Simulation summary

rev-vdW-DF2//r2SCAN+rVV10 gives the etch step (*C)Si(OH)3 + H2O(g) + H2O(g) → *CH + H2O(g) + Si(OH)4(g) (H2O breaking the last Si-C back bond, with a second H2O as the proton's relay; once the site has reacted with 2 H2O) on hydrogen-terminated 4H-SiC(0001) with one Si-H bond per top-layer Si atom (computational cell spanning 0.98 nm² in the surface plane) (remark: r2SCAN+rVV10 missed its lab check on barriers; on the hexagonally stacked one of this polytype's two terraces; other bonds change too) an activation barrier (from the adsorbed state) of 1.97 eV, a transition-state energy (relative to the separated reactants) of 0.88 eV and an overall barrier (largest rise from any state to a later one, desorption included) of 1.97 eV.
RPBE//r2SCAN+rVV10 gives the reaction SiF4(g) → SiF3* + F* (dissociative adsorption) at the two atoms of one dimer (bare Ge and bare Ge) on Ge(001)-(2×1) with all other surface sites capped by H (cell cross-section 2.56 nm² parallel to the surface) (remark: r2SCAN+rVV10 missed its lab check on barriers) an activation barrier (from the adsorbed state) of 0.71 eV, a transition-state energy (relative to the separated reactants) of 0.95 eV, a reverse barrier of 1.04 eV and an overall barrier (largest rise from any state to a later one) of 0.95 eV.
RPBE//r2SCAN+rVV10 gives the ligand transfer O* + PCl3 → O-PCl2* + Cl*, which hands Cl to a top Y atom (originally bonded to 5 O) on bare bixbyite Y2O3(111) (1.94 nm² cell) (remark: not checked against measurements; a barrierless path may exist; a lower path may exist; the ligand ends on another atom) an activation barrier (from the adsorbed state) of 0.16 eV, a transition-state energy (relative to the separated reactants) of 0.25 eV, a reverse barrier of 2.53 eV and an overall barrier (largest rise from any state to a later one) of 0.25 eV.
HSE06-D3(BJ)//r2SCAN+rVV10 predicts that the reaction NH3(g) → NH2* + H* (dissociative adsorption) at neighbouring atoms of two dimers in one row (bare Si and bare Si) on clean Si(001) 2×1 (cell cross-section 2.36 nm² parallel to the surface) (remark: r2SCAN+rVV10 missed its lab check on barriers; a state with two lone dangling bonds may have a lower, spin-polarized form) has an activation barrier (from the adsorbed state) of 1.05 eV, a transition-state energy (relative to the separated reactants) of -0.61 eV and a reverse barrier of 1.42 eV.
r2SCAN+rVV10 predicts that the etch step CH3F(g) → CH3 (on 1 As) + F (on 1 Ga) (CH3F breaking its C-F bond) on bare (110)-oriented GaAs substrate (computational cell spanning 1.35 nm² in the surface plane) (remark: not checked against measurements) has an activation barrier (from the adsorbed state) of 0.65 eV, a transition-state energy (relative to the separated reactants) of 0.20 eV, a reverse barrier of 1.73 eV and an overall barrier (largest rise from any state to a later one) of 0.65 eV.
RPBE//r2SCAN+rVV10 predicts that the reaction H(g) + CH3* → CH4(g) (abstraction by a radical) at a surface C atom on (110) surface of diamond covered with hydrogen except at the reaction site (neighbouring C capped by H, 1.07 nm² simulation cell) (remark: r2SCAN+rVV10 missed its lab check on barriers) has an activation barrier (from the adsorbed state) of 0.75 eV, a transition-state energy (relative to the separated reactants) of 0.79 eV, a reverse barrier (from the adsorbed products) of 3.18 eV and an overall barrier (largest rise from any state to a later one, desorption included) of 0.79 eV.
ωB97M-V//r2SCAN+rVV10 predicts that the reaction N-H* + V(NMe2)4 → N-V(NMe2)3* + HNMe2 (first ligand exchange) on beta-Si3N4 (0001) surface, 6.0 NH2/nm² + 6.0 NH/nm² (cell cross-section 1.50 nm² parallel to the surface) (remark: r2SCAN+rVV10 missed its lab check on barriers) has an activation barrier (from the adsorbed state) of 1.53 eV, a transition-state energy (relative to the separated reactants) of 0.83 eV and a reverse barrier (from the adsorbed products) of 0.32 eV.
RPBE//r2SCAN+rVV10 gives the reaction SiH3* → SiH2* + H* (further dissociation; following SiH4 → SiH3* + H*; the grafted Si is bonded to three Cu of the surface) on bare Cu(111) surface (cell cross-section 0.88 nm² parallel to the surface) (remark: not checked against measurements) an activation barrier of 0.50 eV and a reverse barrier of 0.14 eV.
rev-vdW-DF2//r2SCAN+rVV10 gives the reaction O-H* + GeI4 → O-GeI3* + HI (first ligand exchange) on hydroxylated m-HfO2(-111) (2.3 terminal OH nm⁻², 2.3 bridging OH nm⁻²) (calculated in a cell of 1.31 square nanometers) (remark: r2SCAN+rVV10 missed its lab check on barriers; the saddle may be that of another motion) an activation barrier (largest rise from a minimum to a saddle) of 0.39 eV, a transition-state energy (relative to the separated reactants) of -0.52 eV, a reverse barrier (from an intermediate) of 0.39 eV and an overall barrier (largest rise from any state to a later one, desorption included) of 0.72 eV.
RPBE//r2SCAN+rVV10 predicts that the reaction SiH3* → SiH2* + H* (further dissociation; following SiH4 → SiH3* + H*; the grafted Si is bonded to three Co of the surface) on bare Co(0001) surface (cell cross-section 0.84 nm² parallel to the surface) (remark: not checked against measurements) has an activation barrier of 0.04 eV and a reverse barrier of 0.13 eV.
rev-vdW-DF2//r2SCAN+rVV10 gives the reaction H2 → H* + H* (dissociative adsorption) on bare wurtzite ZnO(10-10) (calculated in a cell of 1.34 square nanometers) (remark: r2SCAN+rVV10 missed its lab check on barriers) an activation barrier (from the adsorbed state) of 0.16 eV, a transition-state energy (relative to the separated reactants) of 0.02 eV and an overall barrier (largest rise from any state to a later one) of 0.16 eV.
HSE06-D3(BJ)//r2SCAN+rVV10 predicts that the ligand transfer F* + B(CH3)3 → CH3* + BF(CH3)2, which hands CH3 to a top Zr atom (originally bonded to 6 F) on ZrF4 (β polymorph), (-111) surface (simulation cell with a 1.80 nm² cross-section parallel to the surface) (remark: r2SCAN+rVV10 missed its lab check on barriers; a lower path may exist) has an activation barrier (from the adsorbed state) of 1.03 eV, a transition-state energy (relative to the separated reactants) of 0.68 eV, a reverse barrier (from the adsorbed products) of 0.23 eV and an overall barrier (largest rise from any state to a later one, desorption included) of 1.19 eV.
ωB97M-V//r2SCAN+rVV10 predicts that the ligand transfer F* + Zn(acac)2 → acac* + ZnF(acac), which hands acac to a top La atom (originally bonded to 9 F) on (0001) LaF3 (simulation cell with a 1.33 nm² cross-section parallel to the surface) (remark: r2SCAN+rVV10 missed its lab check on barriers; a higher saddle may lie on the way; a lower path may exist) has an activation barrier (from the adsorbed state) of 1.04 eV, a transition-state energy (relative to the separated reactants) of -1.06 eV, a reverse barrier (from the adsorbed products) of 0.30 eV and an overall barrier (largest rise from any state to a later one, desorption included) of 2.70 eV.
r2SCAN+rVV10 predicts that the reaction O-H* + O-Ta(OH)4* → (O)2Ta(OH)3* + H2O (condensation; following O-H* + TaCl5 → O-TaCl4* + HCl and then O-TaCl4* + H2O → O-TaCl3(OH)* + HCl and then O-TaCl3(OH)* + H2O → O-TaCl2(OH)2* + HCl and then O-TaCl2(OH)2* + H2O → O-TaCl(OH)3* + HCl and then O-TaCl(OH)3* + H2O → O-Ta(OH)4* + HCl; the grafted Ta is bonded to one O and two OH of the surface) on hydroxylated α-phase Al2O3(0001) at 15.3 bridging OH per nm² (calculated in a cell of 1.37 square nanometers) (remark: not checked against measurements) has an activation barrier of 0.51 eV, a reverse barrier (from the adsorbed products) of 0.09 eV and an overall barrier (largest rise from any state to a later one, desorption included) of 0.85 eV.
rev-vdW-DF2//r2SCAN+rVV10 predicts that the etch step (*O)3Si(OH) + HF(g) + NH3(g) → (*O)3SiF + H2O(g) + NH3(g) (HF replacing OH, with NH3 as the proton's relay) on amorphous SiO2 with 2.1 OSiMe3 and 2.1 OH per nm² (at the Si that starts bonded to O at 1.60, O at 1.61, O at 1.62 and O at 1.65 Å, whose 1.62 Å bond breaks, 1.45 nm² cell) (remark: r2SCAN+rVV10 missed its lab check on barriers; a proton is already shared or passed in the adsorbed state; one patch of a glass that a learned potential made; one site of one small amorphous model) has an activation barrier (from the adsorbed state) of 1.03 eV and an overall barrier (largest rise from any state to a later one, desorption included) of 1.34 eV.
rev-vdW-DF2//r2SCAN+rVV10 predicts that the ligand transfer F* + SiCl2(CH3)2 → Cl* + SiFCl(CH3)2, which hands Cl to the added Ga atom (originally bonded to 6 F) on GaF3(01-12) with one added GaF3 unit (2.01 nm² cell) (remark: r2SCAN+rVV10 missed its lab check on barriers; a bond has opened before the start, over an unknown barrier; a higher saddle may lie on the way; the barrier may be largely the molecule's release from another site) has an activation barrier (from the adsorbed state) of 1.12 eV, a transition-state energy (relative to the separated reactants) of 0.27 eV and a reverse barrier (from the adsorbed products) of 0.50 eV.
rev-vdW-DF2//r2SCAN+rVV10 predicts that the reaction GeH4(g) + H* → GeH3* + H2(g) (exchange with a surface group; the molecule's H atom bonds to the surface group's H atom, and the rest of the molecule stays on the surface) at a surface Ga atom on H-covered GaN(0001) surface (H on 3 of every 4 surface atoms, 1.05 nm² slab cell) (remark: not checked against measurements) has an activation barrier (from the adsorbed state) of 0.95 eV, a transition-state energy (relative to the separated reactants) of 0.38 eV and a reverse barrier (from the adsorbed products) of 0.72 eV.
r2SCAN+rVV10 predicts that the reaction GeCl2(g) + Cl* → GeCl3* (insertion in a surface bond) at a surface Sn atom next to Ge on Cl-passivated Ge(001)-(2×1) (cell cross-section 2.56 nm² parallel to the surface) (remark: not checked against measurements) has an activation barrier (from the adsorbed state) of 0.31 eV, a transition-state energy (relative to the separated reactants) of -0.16 eV, a reverse barrier of 0.66 eV and an overall barrier (largest rise from any state to a later one) of 0.31 eV.
RPBE//r2SCAN+rVV10 predicts that the etch step (*Ge)2(*SiCl)GeCl → (*Ge)2GeCl2 + *Si (Cl moving from its neighbour; once the site has reacted with 1 Cl2) on clean Si0.5Ge0.5(100)-p(2×2) with buckled dimers (computational cell spanning 1.22 nm² in the surface plane) (remark: r2SCAN+rVV10 missed its lab check on barriers; one random arrangement of the alloy) has an activation barrier of 2.04 eV.
r2SCAN on r2SCAN+rVV10 geometries gives the reaction Si-O + NH3 → Si-NH2 + H-O of one molecule with one Si-O bond in a-CaMgSi2O6 (scission of one typical 1.68 Å bond, first shell of attacked Si: 4 O, of departing O: 2 Si + 1 Mg, O-centered angles involving this bond 96° and 126°) (remark: barely checked against measurements; a learned potential made the glass; other bonds change too; probably about 0.2 eV too low, to judge by coupled cluster on molecules; the search is unsure in glasses with a metal; includes the molecule's move from another atom, where it may react more easily) an activation barrier (from the molecule's lowest state beside the bond) of 0.98 eV.
r2SCAN+rVV10 predicts that the ligand transfer F* + SiBr4 → Br* + SiFBr3, which hands Br to a top In atom (originally bonded to 6 F) on InF3(01-12) (1.17 nm² cell) (remark: this method missed its lab check on barriers) has an activation barrier (from the adsorbed state) of 0.28 eV, a transition-state energy (relative to the separated reactants) of -0.23 eV and a reverse barrier (from the adsorbed products) of 1.07 eV.
HSE06-D3(BJ)//r2SCAN+rVV10 gives the reaction SbH3(g) → SbH2* + H* (dissociative adsorption; SbH2 goes to the In atom and H to the P atom) at two bonded surface atoms (bare In and bare P) on clean InP(110) surface (calculated in a cell of 1.47 square nanometers) (remark: r2SCAN+rVV10 missed its lab check on barriers) an activation barrier (from the adsorbed state) of 1.02 eV, a transition-state energy (relative to the separated reactants) of 0.15 eV and a reverse barrier of 1.58 eV.
r2SCAN on r2SCAN+rVV10 geometries predicts that the reaction Ga-O + NH3 → Ga-NH2 + H-O of one molecule with one Ga-O bond in a-InGaZnO4 (for one 1.91 Å Ga–O bond chosen for a low-energy transition state, attacked Ga bonded to 5 O, leaving O bonded to 2 Ga and 1 In at 104° and 105° to that bond) (remark: barely checked against measurements; a learned potential made the glass; other bonds change too; probably about 0.2 eV too low, to judge by coupled cluster on molecules; the search is unsure in glasses with a metal; includes the molecule's move from another atom, where it may react more easily) has an activation barrier (from the molecule's lowest state beside the bond) of 1.04 eV.
RPBE//r2SCAN+rVV10 predicts that the reaction PH3(g) + CH3* → PH2* + CH4(g) (exchange with a surface group; the molecule's H atom bonds to the surface group's C atom, and the rest of the molecule stays on the surface) at a surface Al atom on otherwise clean AlSb(110) (a neighbouring Sb bears H, 1.61 nm² cell) (remark: not checked against measurements; the barrier may be largely the molecule's release from another site) has an activation barrier (from the adsorbed state) of 1.30 eV, a transition-state energy (relative to the separated reactants) of 0.83 eV and a reverse barrier (from the adsorbed products) of 1.01 eV.
HSE06-D3(BJ)//r2SCAN+rVV10 predicts that the etch step *Al + *OH + HF(g) + HF(g) → *Al-F + HF(g) + H2O(g) (HF turning OH into H2O, with a second HF as the proton's relay) on AlN(10-10) surface with one OH on every surface Al atom and one H on every surface N atom (computational cell spanning 0.93 nm² in the surface plane) (remark: not checked against measurements; the surface is metastable, as it has a lower form) has an activation barrier (from the adsorbed state) of 0.46 eV, a transition-state energy (relative to the separated reactants) of -1.00 eV, a reverse barrier (from the adsorbed products) of 0.25 eV and an overall barrier (largest rise from any state to a later one, desorption included) of 1.08 eV.
r2SCAN+rVV10 gives the reaction Si-N + H2S → Si-SH + H-N of one molecule with one Si-N bond in amorphous SiOCN with 11% H (modelled as Si40O40N18C10H14) (at the bond with the lowest transition state found) (remark: barely checked against measurements; the glass is a bond-switching model; probably about 0.2 eV too low, to judge by coupled cluster on molecules; the attacked bond doesn't fully break) an activation barrier (from the molecule's lowest state beside the bond) of 0.68 eV.
RPBE//r2SCAN+rVV10 gives the reaction GaCl3(g) + H* → GaCl2* + HCl(g) (exchange with a surface group; the molecule's Cl atom bonds to the surface group's H atom, and the rest of the molecule stays on the surface) at a surface N atom on H-covered InN(000-1) surface (H on 3 of every 4 surface atoms, 1.30 nm² slab cell) (remark: not checked against measurements; the saddle may be that of another motion) an activation barrier (from the adsorbed state) of 2.62 eV, a transition-state energy (relative to the separated reactants) of 0.56 eV, a reverse barrier (from an intermediate) of 0.16 eV and an overall barrier (largest rise from any state to a later one, desorption included) of 2.62 eV.
RPBE//r2SCAN+rVV10 predicts that the ligand transfer O* + SOF2 → O-SOF* + F*, which hands F to a top Mo atom (originally bonded to 6 O) on bare (010) face of alpha-phase MoO3 (simulation cell with a 1.29 nm² cross-section parallel to the surface) (remark: not checked against measurements; the slab may be too thin) has an activation barrier (from the adsorbed state) of 1.86 eV, a transition-state energy (relative to the separated reactants) of 2.16 eV, a reverse barrier of 0.84 eV and an overall barrier (largest rise from any state to a later one) of 2.16 eV.
rev-vdW-DF2//r2SCAN+rVV10 predicts that the etch step CF4(g) → CF3 (on 3 Ni) + F (on 2 Ni) (CF4 breaking its C-F bond) on bare Ni(100) surface (simulation cell with a 0.96 nm² cross-section parallel to the surface) (remark: not checked against measurements) has an activation barrier (from the adsorbed state) of 1.47 eV, a transition-state energy (relative to the separated reactants) of 1.34 eV, a reverse barrier of 1.90 eV and an overall barrier (largest rise from any state to a later one) of 1.47 eV.
RPBE//r2SCAN+rVV10 gives the ligand transfer F* + SiHCl(CH3)2 → H* + SiFCl(CH3)2, which hands H to a top Zn atom (originally bonded to 5 F) on (110) ZnF2 (simulation cell with a 1.65 nm² cross-section parallel to the surface) (remark: r2SCAN+rVV10 missed its lab check on barriers; a lower path may exist; the barrier may be largely the molecule's release from another site) an activation barrier (from the adsorbed state) of 1.54 eV, a transition-state energy (relative to the separated reactants) of 1.53 eV and a reverse barrier (from the adsorbed products) of 1.91 eV.
ωB97M-V//r2SCAN+rVV10 predicts that the reaction O-H* + TaCl5 → O-TaCl4* + HCl (first ligand exchange) on m-ZrO2(-111) surface hydroxylated with 4.5 bridge-bonded OH per nm² (cell cross-section 1.33 nm² parallel to the surface) (remark: r2SCAN+rVV10 missed its lab check on barriers; a more strongly bound state lies off this path; the saddle covers only part of the step) has an activation barrier (from the adsorbed state) of 0.50 eV.